Calculated properties

r2SCAN meta-GGA predicts that LuZrCo2 intermetallic in Fm-3m, #225 has an E_form of -0.3 eV/atom.
HSE06 hybrid DFT gives the copper nickel fluoride CuNiF7 in Imma, #74 a calculated energy band gap of 1.9 eV.
r²SCAN+rVV10 gives the (120) surface of SmTaON2 in Pnma a specific surface energy of 1.9 J m⁻².
r2SCAN meta-GGA gives KMnMoO4F in C2/c an E_form of -2.3 eV/atom.
r2SCAN meta-GGA gives the (101) surface of FeCoP in Pnma a vacuum work function of 4.5 eV.
r2SCAN meta-GGA gives MgHf3Mo intermetallic in P4/mmm, #123 an E_form of 0.1 eV/atom.
r2SCAN meta-GGA gives the (100) surface of sodium strontium germanide Na2SrGe in Fm-3m, #225 a vacuum work function of 2.1 eV.
r²SCAN+U+rVV10 predicts that the manganese iron indium oxide MnFe3In4O12 in P21/m, #11 has a modulus of elasticity in shear of 74 GPa and a Young's modulus of elasticity of 197 GPa.
r2SCAN meta-GGA gives the strontium ruthenium oxide Sr7Ru8O24 in P4/mmm, #123 a crystallographic density Dx of 6.27 g/cc, an energy relative to the most stable decomposition products of 20 meV per atom, an E_coh per atom of 5.31 eV/atom and a total DOS at the Fermi energy of 0.13 per eV per atom.
r²SCAN+rVV10 predicts that UReO6 in R32 has a net magnetic moment μ of 0.0 μ_B/atom.
r2SCAN meta-GGA gives BiGeSbO6 in P312, #149 a volume per atom of 13 A^3/atom.
r²SCAN+U+rVV10 predicts that CuF3 (copper(III) fluoride) in R-3c, #167 has a crystallographic density Dx of 4.71 g/cc and an energy relative to the most stable decomposition products of -109 meV per atom.
r2SCAN meta-GGA gives CrN2 (chromium dinitride) in P-6m2, #187 an E_form of -0.3 eV/atom.
r²SCAN+U predicts that the copper nickel oxide CuNi3O4 in Cmmm, #65 has a crystallographic density Dx of 6.79 g/cc and an energy relative to the most stable decomposition products of 48 meV per atom.
r2SCAN meta-GGA gives Al2CO (aluminum monoxycarbide) in Pna21, #33 a crystallographic density Dx of 3.06 g/cc, an energy relative to the most stable decomposition products of 82 meV per atom and an E_coh per atom of 5.84 eV/atom. Measurements on Al2CO (wurtzite type, P63mc) find a density of 3.09 g/cm³ (X-ray density, x-ray diffraction).
r²SCAN+rVV10 gives the silver gallium tin oxide AgGaSnO2 in P1, #1 an E_form of -1.3 eV/atom.
r2SCAN meta-GGA predicts that the (001) surface of strontium iridium oxide Sr2IrO5 in Pnma, #62 has a specific surface energy of 0.7 J m⁻².
r²SCAN+rVV10 predicts that Sn(OH)Br in P3, #143 has an E_form of -1.0 eV/atom.
r²SCAN+rVV10 gives MgPtTe in F-43m a crystallographic density Dx of 9.08 g/cc, an energy relative to the most stable decomposition products of 77 meV per atom, an E_coh per atom of 4.19 eV/atom and a total DOS at the Fermi energy of 0.13 per eV per atom.
r2SCAN meta-GGA gives LaMn2Ni3 intermetallic in Cmmm, #65 a spin polarisation of the current along its most favourable direction of 28 %, a max. AM spin splitting of 1.14 eV, an average altermagnetic (AM) splitting of opposite-spin bands of 0.111 eV and an energy of the lowest non-altermagnetic order relative to the lowest altermagnetic order of 0.0 meV per magnetic atom.
r²SCAN+rVV10 predicts that TiMnRuGa intermetallic in F-43m, #216 has a volume per atom of 14 A^3/atom.
r²SCAN+rVV10 gives ZrO2 in P42/nmc (no spin) a crystallographic density Dx of 6.09 g/cc and an E_coh per atom of 7.67 eV/atom. In the lab, ZrO2 (phase not stated) shows a cohesive energy of 7.7 eV per atom (heat of atomization, solid oxide). In the lab, ZrO2 (tetragonal, P42/nmc) shows a density of 6.1 g/cm³ (theoretical density).
r2SCAN meta-GGA gives LaAl4 in I4/mmm a crystallographic density Dx of 3.86 g/cc, an energy relative to the most stable decomposition products of 5 meV per atom, an E_coh per atom of 4.04 eV/atom and a total DOS at the Fermi energy of 0.50 per eV per atom. When LaAl4 (I4/mmm) is measured, the density is 4.08 g/cm³ (tetragonal, X-ray density).
r2SCAN meta-GGA gives the (211) surface of erbium iron silicide ErFe4Si2 in Pnnm, #58 a vacuum work function of 4.1 eV.